Crystal & Symmetry & Method & Result \\
\hline
RhNi$_9$Fe$_2$ & P4/mmm, no. 123 & r2SCAN & magnetic polarization J 1.24 T; spin polarization at E$_F$ -67 % \\
Fe$_2$PO$_4$Cl & C2/c, no. 15 & r2SCAN+U & magnetic polarization J 0.21 T \\
Li2Ac3Tl4 & C2/m & r2SCAN & magnetic polarization J 0.031 T; spin polarization at E$_F$ 38 % \\
Re$_2$CrSr$_4$O$_{12}$ & R$\bar{3}$m, no. 166 & r2SCAN+U & magnetic polarization J 0.10 T; spin polarization at E$_F$ -100 % \\
GaFe$_6$Ge & P$\bar{6}$m2, no. 187 & r2SCAN & magnetic polarization J 1.81 T; spin polarization at E$_F$ -23 % \\
LaFeCN & P4/nmm & r2SCAN & magnetic polarization J 0.44 T; spin polarization at E$_F$ 60 % \\
Rh$_4$La$_2$CaSb$_3$ & P$\bar{4}$m2, no. 115 & r2SCAN & magnetic polarization J 0.027 T; spin polarization at E$_F$ 24 % \\
CrAgSrF$_6$ & P2$_1$/c, no. 14 & r2SCAN+U & magnetic polarization J 0.28 T \\
Fe$_3$LaSi$_2$ & P6$_3$/mmc, no. 194 & r2SCAN & magnetic polarization J 0.74 T; spin polarization at E$_F$ -13 % \\
UGa$_2$PbCl$_8$ & P2/m, no. 10 & r2SCAN+rVV10 & magnetic polarization J 0.064 T \\
AgAu2F8 & C2 & r2SCAN & magnetic polarization J 0.071 T \\
Sr2CuIO6 & I4/m & r2SCAN & magnetic polarization J 0.009 T; spin polarization at E$_F$ -71 % \\
PtNi$_7$Co$_4$ & P$\bar{1}$, no. 2 & r2SCAN & magnetic polarization J 1.14 T; spin polarization at E$_F$ -65 % \\
VCrNaF$_6$ & P$\bar{3}$1c, no. 163 & r2SCAN+U & magnetic polarization J 0.61 T \\
Ru$_{15}$Sr$_{16}$O$_{48}$ & P$\bar{1}$, no. 2 & r2SCAN & magnetic polarization J 0.36 T; spin polarization at E$_F$ -100 % \\
IrPtCu2 & R-3m & r2SCAN & magnetic polarization J 0.089 T; spin polarization at E$_F$ -27 % \\